Simulation summary

DFT-PBE predicts that alpha-quartz silicon(IV) oxide (space group P3_221) has a relative energy vs. the C2/c polymorph of 6.28 meV atom⁻¹.

DFT-PBEsol gives monoclinic VPO5 (oxovanadium(V) phosphate) (space group C2/m) (remark: doubtful) a relative energy vs. the C2/c polymorph of -33.84 meV atom⁻¹.

DFT-PBEsol gives post-perovskite MgGeO3 (space group Cmcm) (remark: doubtful) a relative energy vs. the C2/c polymorph of 105.9 meV atom⁻¹.

r2SCAN+rVV10 predicts that tetragonal Mn2YO4 (space group I4_1/a) (remark: not the ground state; doubtful: it includes the strain energy of another functional's geometry) has a relative energy vs. the C2/c polymorph of -97.62 meV atom⁻¹.

SevenNet-l3i5+D3(BJ) (machine-learned potential) gives cristobalite-type germanium(IV) oxide (space group P4_12_12) a relative energy vs. the C2/c polymorph of -31.64 meV atom⁻¹.

DFT-PBE gives ilmenite lithium metaniobate (remark: doubtful: it includes the strain energy of another functional's geometry) a relative energy vs. the C2/c polymorph of -16.12 meV atom⁻¹.

DFT-PBEsol predicts that ferroelectric lithium metatantalate (initial symmetry: Cc (No. 9)) (remark: doubtful: it includes the strain energy of another functional's geometry) has a relative energy vs. the C2/c polymorph of -56.28 meV atom⁻¹.

DFT-PBEsol gives tetragonal Ta2O5 (ditantalum pentoxide) (space group I4/mmm) a relative energy vs. the C2/c polymorph of 157.6 meV atom⁻¹.

DFT-r2SCAN gives tetragonal rutile tin(IV) oxide (remark: doubtful: it includes the strain energy of another functional's geometry) a relative energy vs. the C2/c polymorph of -332.3 meV atom⁻¹.